Formula; Space group; Case; Theory; Result
PtMn; P4/mmm; +2.25% biaxial strain in the (110) plane; r2SCAN; strain perpendicular to the (110) plane -2.336 %
ZnBeS2; P-4m2, #115; under uniaxial strain of +3% in the [001] direction; optB88-vdW; "energy relative to the unstrained structure 4.061 meV/atom; tension-positive uniaxial stress 2.675 GPa"